{"formula": "first intermediate in the aqueous cleavage of the Ge-H bond of Ge(SiH3)(OH)2-H (a cluster model of SiGe) by OH⁻", "case": "3 further explicit waters, etchant at 1 mol/L, associative path; at this point: adduct", "xc": "ωB97M-V/SMD//B3LYP-D4", "Ge-H WBO (bond to leaving group)": 0.88, "IAO charge on the central Ge atom [e]": 1.00, "q_IAO(leaving H) [e]": -0.14}
{"formula": "second transition state in the aqueous cleavage of the Ge-H bond of Ge(SiH3)F2-H (a cluster model of SiGe) by HF2⁻", "case": "3 further explicit waters, etchant at 1 mol/L, associative path; at this point: Ge-F forms and 2 H transfers", "xc": "ωB97M-V/SMD//B3LYP-D4", "Ge-H WBO (bond to leaving group)": 0.87, "IAO charge on the central Ge atom [e]": 1.14, "q_IAO(leaving H) [e]": -0.15, "Ge-F WBO (bond being formed)": 0.27}
{"formula": "transition state in the aqueous cleavage of the Ge-H bond of GeH(GeH3)F-H (a cluster model of germanium) by HF2⁻", "case": "3 further explicit waters, etchant at 1 mol/L, direct path with no adduct; at this point: Ge-F forms, Ge-O forms, Ge-H breaks and 2 H transfers", "xc": "ωB97M-V/SMD//B3LYP-D4", "Ge-H WBO (bond to leaving group)": 0.32, "IAO charge on the central Ge atom [e]": 0.98, "q_IAO(leaving H) [e]": -0.23, "Ge-F WBO (bond being formed)": 0.41}
{"formula": "intermediate in the aqueous oxidation of the Ge-H bond of GeH(GeH3)F-H (a cluster model of germanium) by peracetic acid", "case": "3 further explicit waters, etchant at 1 mol/L, multistep oxidation; at this point: adduct", "xc": "ωB97M-V/SMD//B3LYP-D4", "Ge-H WBO (bond to leaving group)": 0.94, "IAO charge on the central Ge atom [e]": 0.71, "q_IAO(leaving H) [e]": -0.09, "Wiberg bond index of the newly formed Ge–O bond": 0.20}
{"formula": "intermediate in the aqueous oxidation of the Ge-H bond of Ge(GeH3)2F-H (a cluster model of germanium) by H2O2", "case": "3 further explicit waters, etchant at 1 mol/L, multistep oxidation; at this point: adduct", "xc": "ωB97M-V/SMD//B3LYP-D4", "Ge-H WBO (bond to leaving group)": 0.92, "IAO charge on the central Ge atom [e]": 0.58, "q_IAO(leaving H) [e]": -0.10, "Wiberg bond index of the newly formed Ge–O bond": 0.46}
{"formula": "first transition state in the aqueous cleavage of the Ge-H bond of GeH(GeH3)F-H (a cluster model of germanium) by HF", "case": "3 further explicit waters, etchant at 1 mol/L, associative path; at this point: Ge-F forms and 2 H transfers", "xc": "ωB97M-V/SMD//B3LYP-D4", "Ge-H WBO (bond to leaving group)": 0.93, "IAO charge on the central Ge atom [e]": 0.74, "q_IAO(leaving H) [e]": -0.11, "Ge-F WBO (bond being formed)": 0.32}
{"formula": "second intermediate in the aqueous cleavage of the Ge-H bond of GeF3-H by HF2⁻", "case": "3 further explicit waters, etchant at 1 mol/L, associative path; at this point: adduct", "xc": "ωB97M-V/SMD//B3LYP-D4", "Ge-H WBO (bond to leaving group)": 0.83, "IAO charge on the central Ge atom [e]": 1.60, "q_IAO(leaving H) [e]": -0.20}
{"formula": "intermediate in the aqueous oxidation of the Ge-H bond of GeH(GeH3)(OH)-H (a cluster model of germanium) by HO2⁻", "case": "3 further explicit waters, etchant at 1 mol/L, multistep oxidation; at this point: adduct", "xc": "ωB97M-V/SMD//B3LYP-D4", "Ge-H WBO (bond to leaving group)": 0.93, "IAO charge on the central Ge atom [e]": 0.68, "q_IAO(leaving H) [e]": -0.12}
{"formula": "second transition state in the aqueous oxidation of the Ge-H bond of Ge(GeH3)F2-H (a cluster model of germanium) by HO2⁻", "case": "3 further explicit waters, etchant at 1 mol/L, multistep oxidation; at this point: H-O forms, Ge-H breaks, O-O breaks and H transfer", "xc": "ωB97M-V/SMD//B3LYP-D4", "remark": "probably too high, as this functional overestimates saddles with a long O-O bond", "Ge-H WBO (bond to leaving group)": 0.54, "IAO charge on the central Ge atom [e]": 1.22, "q_IAO(leaving H) [e]": -0.05}
{"formula": "first transition state in the aqueous oxidation of the Ge-H bond of GeH(SiH3)F-H (a cluster model of SiGe) by H2O2", "case": "3 further explicit waters, etchant at 1 mol/L, multistep oxidation; at this point: Ge-O forms and 2 H transfers", "xc": "ωB97M-V/SMD//B3LYP-D4", "Ge-H WBO (bond to leaving group)": 0.93, "IAO charge on the central Ge atom [e]": 0.66, "q_IAO(leaving H) [e]": -0.12, "Ge-O WBO (bond being formed)": 0.42}
{"formula": "second intermediate in the aqueous oxidation of the Ge-H bond of GeF3-H by HO2⁻", "case": "3 further explicit waters, etchant at 1 mol/L, multistep oxidation; at this point: adduct", "xc": "ωB97M-V/SMD//B3LYP-D4", "Ge-H WBO (bond to leaving group)": 0.87, "IAO charge on the central Ge atom [e]": 1.57, "q_IAO(leaving H) [e]": -0.12, "Wiberg bond index of the newly formed Ge–O bond": 0.69}